Q: What does DFT-r2SCAN give for cubic Co1 Pd7 [Fm-3m, #225]?
A: The unit-cell parameter a is 7.766 Å.

Task: estimate the r2SCAN+rVV10 result for Fe_Ni in tetragonal Cu2 Ni1 Pt1 [I4/mmm, #139] (1 of 8 replaced) (remark: doubtful).
Answer: near-Fermi-level density of states (DOS, window half-width ≈ 0.4 eV) 0.970 states/eV per atom, spin polarisation in the vicinity of the Fermi level -20.08 %, net μ_spin per cell 5.381 μB and maximum site-projected spin moment 3.409 μB

Task: estimate the PBEsol+DMFT result for monoclinic Co6 Fe2 Sc3 Zr5 [C2, #5].
Answer: highest long-lived on-site d-electron moment in the paramagnetic (PM) phase 0.510 μB, maximum instantaneous local moment of a d shell 1.737 μB and m*/m_band 1.742

Task: estimate the r2SCAN+rVV10 result for monoclinic Mg1 Pb1 S1 Se1 [P2/m, #10].
Answer: calculated largest gap near EF 0.988 eV and calculated HOMO-LUMO energy gap ΔEHL 0.988 eV

Task: estimate the DFT-r2SCAN result for vanadium replacing copper in chalcopyrite CuAlS2 [I-42d, #122] (1 of 10 replaced).
Answer: substitution energy 0.96 eV

Q: What does GW (G0W0@PBEsol) give for the (100) surface of Y2Se2Te [Immm] (8.4 Å film)?
A: The calculated band gap is 2.79 eV.

Q: What does DFT-r2SCAN give for In2Al3PAs4 [Imm2]?
A: The calculated largest gap near EF is 1.567 eV and the calculated HOMO-LUMO energy gap ΔEHL is 1.567 eV.

Q: What does DFT-HSE06 give for Ga_Ge in tetragonal Cd1 Ge1 K2 O4 [I-4, #82] (1 of 4 replaced)?
A: The calculated largest gap near EF is 3.156 eV, the calculated HOMO-LUMO energy gap ΔEHL is 0.482 eV, the net μ_spin per cell is 1 μB and the maximum site-projected spin moment is 0.195 μB.